Simulation summary

| Crystal | Space group | System | Functional | Surface formation energy [J/m^2] |
|---|---|---|---|---|
| V33Cr3B16As6 | I4 | (001) surface, no spin | r2SCAN | 2.41 |
| Co₇Sc₁₂B₁₆ | P6/mmm | (0001) facet | r2SCAN | 1.87 |
| La2MgGeO6 | P-1 | (011) surface | r2SCAN | 1.23 |
| Sc6Mn3Ni6RuGa2 | C2/m | (101) surface | r2SCAN | 1.89 |